With MACE-MPA-0 (machine-learned potential), we obtain for tetragonal CdZnTe2 (I-42d) a relative total energy (R3m phase taken as zero) of -14.77 meV atom⁻¹.
With HSE06+D3, we obtain for γ-H4NBr a calculated electronic band gap of 5.67 eV.
Calculations on orthorhombic Mo2SiGe (Cmmm) with r2SCAN+rVV10 yield a density of electronic states g(E) within roughly 0.2 eV on either side of the Fermi level of 0.782 states/eV per atom and a Fermi-surface average of v_F of 5.499 10⁵ m/s.
Calculations on monoclinic Sr2CaZr3N6 (C2/m) with vdW-DF2 yield a V/N of 15.0 Å3/atom.
With PET-OMat-S (machine-learned potential), we obtain for orthorhombic MgCd3Te4 (Pmm2) (+1.2% shear, axes [001] and [010]) an energy difference ΔE with respect to the unstrained lattice of 0.273 meV atom⁻¹ and a shear stress component of 0.208 GPa.
Calculations on MnGe (P6/mmm) (on the lattice of MnSn) with PBEsol+DMFT yield a maximum PM-phase persistent d-shell moment of 2.989 μ_B and a max. d-shell μ_inst of 3.298 μ_B.
With r²SCAN, we obtain for monoclinic SrBiBS4 (C2/m) (biaxially strained by -1.2% in the (100) plane) a softest optical mode frequency at q = 0 (negative if unstable) of 14.49 cm⁻¹, an average high-frequency dielectric constant of 6.246 and a directionally averaged long-wavelength refractive index of 2.499.
With PET-OMAD-S (machine-learned potential), we obtain for trigonal GaAl2P2As (P3m1) (under uniaxial strain of +2% in the [11-20] direction) an energy difference ΔE with respect to the unstrained lattice of 2.705 meV atom⁻¹ and a uniaxial stress (tension positive) of 2.057 GPa.
Calculations on trigonal SnSeTe (P-3m1) (biaxially strained by +3% in the (0001) plane) with v2-sregTM (remark: doubtful) yield a density of electronic states g(E) within roughly 0.2 eV on either side of the Fermi level of 0.655 states/eV per atom.
With r²SCAN, we obtain for rhombohedral Al6WO12 (R-3) (remark: doubtful) an electron effective mass of 6.51 mₑ.
Calculations on Al5As2Sb3 (Imm2) with PET-OMAD-S (machine-learned potential) yield a bulk modulus B of 57 GPa.
With HSE06, we obtain for LiCuSe (F-43m) (on the lattice of LiCuS) a calculated electronic band gap of 2.20 eV.
Calculations on rhombohedral Ti2V3Cu (R-3m) with MACE-MPA-0 (machine-learned potential) yield a bulk modulus B of 129 GPa.
Calculations on tetragonal TaIr3Al2 (P4/mmm) with SevenNet-0 (machine-learned potential) yield an elastic stiffness constant C44 of 74.72 GPa, a Hill-averaged Poisson ratio of 0.404, a speed of sound (longitudinal, polycrystalline) of 4.540 km s⁻¹, a transverse acoustic velocity v_T in polycrystalline form of 1.821 km s⁻¹ and a Θ_D (elastic) of 252.3 K.
Calculations on tetragonal YRu2P2 (I4/mmm) with r2SCAN+rVV10 (remark: doubtful: it includes the strain energy of another functional's geometry) yield an E_form of -1.15 eV per atom.
Calculations on tetragonal TaPd2Ni (P4/mmm) with HSE06 yield a softest optical mode frequency at q = 0 (negative if unstable) of 100.0 cm⁻¹.